DFT results

HfTiZnGa (I-4m2), neutral Hf vacancy, 32-atom cell, from the pure elements by MACE-MPA-0 (machine-learned potential) => energy of formation 1.8 eV
tetragonal LaPdGeN (P4/nmm), O_N center, 1 in 8 by r²SCAN+rVV10 => density of electronic states g(E) within roughly 0.4 eV on either side of the Fermi level 0.368 states/eV per atom
FrTl3I4 (Cmmm), Cd substituting for Tl (site 1 of 2), 1 in 12 by DFT (PBEsol) => total spin moment ms of the cell 1 μ_B, maximum local spin moment 0.450 μ_B
MgIrZn, (110)-oriented film, about 9 Å thick, with In for the outermost Mg by HISS+SOC => vacuum work function 4.7 eV
orthorhombic SrYCuSe3 (Cmcm), Pd_Cu center, 25% Pd by r²SCAN+D3(BJ) => calculated width of the largest electronic gap close to EF 1.272 eV, calculated energy of the lowest unoccupied state relative to the highest occupied state 0.000 eV
Hf4AuS8 (F-43m), (001) surface, 15.6 Å film by MS-PBEl (remark: doubtful: it includes the strain energy of another functional's geometry) => surface energy γ 0.3 J/m²
tetragonal Au2Sn (I4/mmm) by HSE12s => calculated VBM–CBM gap 0.0 eV
tetragonal ZnIn2SnAs4 (I-42m), Cd_Zn center, 1 in 4 by r²SCAN+SOC (remark: doubtful: it includes the strain energy of another functional's geometry) => substitutional energy 0.3 eV